Computed values

slab model of the tetragonal ZrO2 (101) surface (P42/nmc, free-standing, 6 cation layers), indexed on a 3.6 × 3.6 × 5.2 Å cell, bare, doped with 1 Ge for Zr per 45 Å² cell, dopants in the second cation layer by LDA on r2SCAN+rVV10 geometries (remark: not checked against measurements) → energy of solution of germanium from rutile GeO2, forming monoclinic ZrO2 0.234 eV per Ge, vacuum-level offset of the doped film minus that of the undoped film (dopant-side face relative to the opposite face) -0.20 eV
the reaction SiH2Cl2* → SiH2Cl* + Cl* on Co/Si-terminated CoSi(100) by r2SCAN+rVV10//rev-vdW-DF2 (remark: the same calculation in rev-vdW-DF2 missed its lab check; it probably has a faster way to split; the slab's lower magnetic state isn't used) → barrier height from the adsorbed reactant to the transition state 0.46 eV, ETS relative to the gas-phase reactant -1.42 eV
Hf0.5Zr0.5O2, polar orthorhombic phase (Pca21), film orientation (101), biaxial strain -1%, alloy model: one Hf16Zr16O64 SQS, domain state: single, tensor axes: 1 = long axis, 3 = P direction from the fluorite reference by DFT-LDA (remark: not checked against measurements) → stiffness coefficient C11 438 GPa, stiffness coefficient C22 403 GPa, stiffness coefficient C33 388 GPa, stiffness coefficient C23 140 GPa, stiffness coefficient C13 142 GPa, stiffness coefficient C12 187 GPa
H2 molecule at an interstitial site in amorphous InGaZnO with an In:Ga:Zn ratio of 3:1:1, averaged over void-adjacent sites by HISS + transition-state theory with r2SCAN prefactors (remark: a learned potential made the glass; not checked against measurements) → common logarithm of the H2 jump rate over the lowest barrier, per second, 100 °C, charge state 0 -2.5, common logarithm of the H2 jump rate over the lowest barrier, per second, 250 °C, charge state 0 1.7, common logarithm of the H2 jump rate over the lowest barrier, per second, 400 °C, charge state 0 4.0
amorphous HfO2 with 6.7×10¹⁴ OH/cm², reaction O-[C3H9Si]* + HfCp2Cl2 → O-Hf(C5H5)2Cl* + [C3H9Si]Cl (HfCp2Cl2 = dichlorobis(cyclopentadienyl)hafnium) at a full inhibitor layer of (dimethylamino)trimethylsilane (bound by SiMe3(NMe2) + H* → SiC3H9* + C2H7N; 2.5 per nm²), less one molecule per cell,, supercell area of 1.19 nm² by rev-vdW-DF2//r2SCAN+rVV10 (remark: not checked against measurements; one patch of a glass that a learned potential made) → apparent activation energy relative to the separated reactants 1.87 eV, activation barrier from the adsorbed state 2.82 eV, reaction energy to the adsorbed products, relative to the separated reactants -0.55 eV, overall reaction energy, separated reactants to separated products 0.05 eV
bulk iridium [Fm-3m], etch reaction Ir(s) + 2 HCl(g) + 2 PMe3(g) → IrCl2(PMe3)2(g) + H2(g) by RPBE//r2SCAN+rVV10 (remark: only r2SCAN+rVV10 has a lab check's verdict) → energy of the overall reaction per atom removed -0.72 eV
a single F adatom on Pd(111) by GGA-PBEsol → d(ad–Pd), shortest, most stable site 2.22 Å, zad − z_top(clean) at the lowest-energy site 1.49 Å, Bader partial charge at the energetically preferred site -0.59 e, size of the adatom's Hirshfeld spin moment at its lowest-energy binding site 0.00 Bohr magnetons
cubic diamond (carbon), substitutional Ir atom (IrC) by HSE → emission FWHM at 300 K for hole capture in charge state 0 0.41 eV
polar o-ZrO2 with 6.25% of the cations replaced by Gd and 1.56% of the O sites left vacant as compensation, film orientation (111), biaxial strain 0%, alloy model: one Zr30Gd2O63 SQS, domain state: single, tensor axes: 1 = long axis, 3 = P direction from the fluorite reference by r²SCAN (remark: not checked against measurements) → stiffness coefficient C44 74 GPa, stiffness coefficient C55 71 GPa, stiffness coefficient C66 106 GPa
slab model of the tetragonal Hf0.5Zr0.5O2 (112) surface (P42/nmc, free-standing, 8 cation layers), indexed with a = 3.6 Å, b = 3.6 Å, c = 5.2 Å, alternating Hf/Zr layers, coverage of 4 H2O per 37 Å² surface cell on each side by LDA on r2SCAN+rVV10 geometries (remark: not checked against measurements; it may have no barrier to the lower form; sensitive to the arrangement of H; only metastable) → vacuum-level difference ΔE_vac between the two sides (absolute value) 0.00 eV
amorphous Ga-Zn-O with Ga:Zn = 1:2, O atom (neighbours Ga at 1.83 Å (which has 4 O), Zn at 1.90 Å (5 O), Zn at 1.94 Å (4 O); 2.51 Å from the defect) at interstitial H (charge 0; as H on metal; nearest metals Zn at 1.7 Å, Zn at 1.9 Å, Zn at 2.9 Å, Zn at 3.0 Å and Ga at 3.1 Å) by LAK on r2SCAN geometries (remark: a learned potential made the glass; this form is never the stable one in HSE06) → spin-up minus spin-down s-electron count in the atomic PAW sphere 0.005 electrons, atomic p spin population (PAW sphere) 0.161 electrons
a-InGaZnO (In:Ga:Zn = 1:3:2), O atom (bonded to 2 Ga and 1 Zn at 1.81 to 2.02 Å) (the higher in coupling of 2 such), pristine structure from quench run 5 by LAK on r2SCAN geometries (remark: such values missed their lab check; a learned potential made the glass) → ¹⁷O QCC (C_Q) 5.16 MHz
gas-phase dissociative attachment (e + Ir(CO)(PH3) → CO + Ir(PH3)⁻) by B2GP-PLYP-D3(BJ)//ωB97X-D3(BJ) (remark: not checked against measurements; a ground state's spin is unsure) → thermochemical threshold at 0 K 1.87 eV
InGaZnO4 in the amorphous phase, In atom (bonded to 6 O; 3.17 Å from the defect) at an O vacancy (charge +2; the missing O was bonded to 1 In and 3 Zn; nearest metals Zn at 2.0 Å, Zn at 2.1 Å, In at 2.3 Å, Zn at 2.6 Å and In at 3.2 Å) by r²SCAN (remark: not checked against measurements; a learned potential made the glass; without the cell's charged background, about 0.2 eV higher per unit of positive charge; with the core hole its sign may differ) → initial-state In 1s core-level shift (CLS) from the mean In binding energy in the defect-free film 0.15 eV, initial-state In 1s core-level binding energy shift relative to the same atom in the defect-free structure 0.17 eV
Al(acac)Cl adsorbed on Al/Co-terminated CoAl(110), acac: acetylacetonate by rev-vdW-DF2 (remark: this method missed its lab check; the program warned about an electronic state) → ΔE_form, energy zero set by solid Al and CH4, H2O, HCl and H2 gases 0.35 eV
bare Ru(0001), (cyclopentadienyl)trimethoxohafnium adsorbed on a full inhibitor layer of butanethiol (bound by BuSH → C4H9S* + ½ H2; 5.7 per nm²), less one molecule per cell,, 1.57 nm² cell, gas at 10 Pa by transition-state theory on r2SCAN+rVV10 (remark: not checked against measurements; with estimated vibrations) → log10 of the fractional coverage of physisorbed or chemisorbed intact molecules in equilibrium with the gas at 250 °C, not counting reactions -8.3
amorphous In-Ga-Zn oxide (In:Ga:Zn = 5:1:6), O atom (neighbours Ga at 1.86 Å (which has 4 O), Zn at 1.99 Å (4 O), Zn at 2.05 Å (4 O), Zn at 2.14 Å (4 O)), defect-free, quenched sample 3 by r²SCAN (remark: not checked against measurements; a learned potential made the glass) → initial-state O 1s core-level shift (CLS) from the mean O binding energy in the defect-free film 0.88 eV
3R-molybdenum disulfide, interstitial P atom (P_i) by r2SCAN+rVV10 (remark: this charge state isn't settled) → Bader charge on P for defect charge state q = +3 0.86 e, Bader charge on P for defect charge state q = 0 0.30 e, Bader charge on P for defect charge state q = -1 0.39 e
Cu2O(100) with 5.6 bridging OH per nm² (a model of copper's native oxide), tricarbonyl(trimethylenemethane)ruthenium adsorbed on a full inhibitor layer of ethanol (bound by EtOH + OH* → C2H5O* + H2O; 5.6 per nm²), 1.43 nm² cell, gas at 10 Pa by transition-state theory on HSE06-D3(BJ)//r2SCAN+rVV10 (remark: not checked against measurements; with estimated vibrations) → log10 of the fractional coverage of physisorbed or chemisorbed intact molecules in equilibrium with the gas at 250 °C, not counting reactions -10.3
free-standing (011) slab of polar orthorhombic (Pca21) ZrO2 with 7 cation layers, polar axis along c, clean surfaces by HSE06 on r2SCAN+rVV10 geometries (remark: not checked against measurements; it may have no barrier to the lower form; only metastable) → vacuum level difference between the polar faces (positive minus negative) -1.78 eV
free-standing monolayer 2H-WSe2 by HSE → calculated band gap energy 2.08 eV
beta-silicon nitride, substitutional Hf impurity at the Si site complexed with a Si-on-N antisite (HfSi–SiN), charge +4, Cs symmetry, atom: the defect's Si, with 4 N and 1 Si as neighbours by r²SCAN (remark: further local modes may be missing) → highest single-atom vibrational wavenumber with all other atoms frozen 709 cm^-1, middle principal Einstein frequency of the atom with the rest of the lattice held fixed 550 cm^-1, lowest principal Einstein frequency of the atom with the rest of the lattice held fixed 467 cm^-1
AlN(10-10) with NH2 and H coadsorbed one per site on all first-layer Al and N atoms respectively, gain peak (mostly the symmetric N-H stretch of NH2 bonded to Al) in the infrared difference spectrum (after less before, reacting groups only, field normal to the surface, 20 cm-1 line width) of the step N-H* + Hf(NEtMe)4 → N-Hf(NEtMe)3* + HNEtMe, simulation cell of 0.9 nm² by r2SCAN+rVV10 (remark: noisy force constants; the product may have lower forms) → harmonic wavenumber 3496 cm^-1
Si–Ge bond-breaking step in the wet etching of SiGe (modeled by the SiH2(GeH3)-GeH3 cluster) by aqueous HO2⁻ with retention of the etchant's O–O bond, associative attack at 1 molar etchant, with 3 more water molecules included explicitly by ωB97M-V/SMD//B3LYP-D4 (remark: this method missed its lab check; no saddle was found, so a constrained structure stands in for it) → ΔG‡(TS2) with respect to the separated reactants for Si–Ge bond scission at 25 °C 35.0 kJ mol⁻¹